Simulation summary

r²SCAN+rVV10 run on freestanding ZrO2 membrane with (112) faces and 8 cation layers, derived from the tetragonal P42/nmc polymorph, Miller indices based on a 3.6 × 3.6 × 5.2 Å unit cell, each surface carrying 3 extra O in peroxide form per 37 Å² cell (remark: the same calculation in HSE06 missed its lab check; the k-mesh can miss a band edge) finished: bulk-referenced ionization potential (average of the two surfaces) = 8.71 eV
r²SCAN+rVV10 run on Pca2_1 HfO2 (111) slab in vacuum (3 cation layers), polar axis along c, 4 H2O adsorbed on each surface and 1 H⁺ transferred from the positive to the negative surface per 45 Å² cell (remark: not checked against measurements; some molecules are loosely bound and turn easily; sensitive to the arrangement of H; the k-mesh can miss a band edge) finished: ionization potential of the positively poled surface = 6.18 eV, IE of the P⁻ face = 5.31 eV
r²SCAN+rVV10 run on freestanding Hf0.5Zr0.5O2 membrane with (101) faces and 2 cation layers, derived from the tetragonal P42/nmc polymorph, Miller indices referred to a 3.6 × 3.6 × 5.2 Å cell, alternating Hf and Zr planes, 4 O each replaced by 2 F per surface per 45 Å² cell (remark: not checked against measurements; the film left that phase as it relaxed, and what it became depends on the search; the phase may yet survive in DFT; the k-mesh can miss a band edge) finished: IP (average of both sides) = 10.19 eV, electron affinity averaged over both surfaces = 4.71 eV, theoretical band-gap energy (counting any surface states) = 5.48 eV
one-shot HSE06 on r²SCAN+rVV10 orbitals and geometries run on a free-standing (0001) film of 3 cation layers cut from wurtzite (P63mc) ZnO, 2×2 cell, with 2 × (OH⁻ added on the positive face and H⁺ added on the negative face) per 36 Å² cell (remark: this method missed its lab check; sensitive to the arrangement of H; the k-mesh can miss a band edge) finished: E_vac − E_VBM(bulk) at the positive polar surface = 5.22 eV, ionization energy from the bulk VBM at the negative polar surface = 6.05 eV